With RPBE, we obtain for Zn at the (11-21)[1-100] symmetric tilt grain boundary in hcp Ru (one solute atom per 0.84 nm²) (remark: the same calculation in r2SCAN missed its lab check) an E_seg,min (from a bulk Ru substitutional site, negative if bound) of -0.56 eV.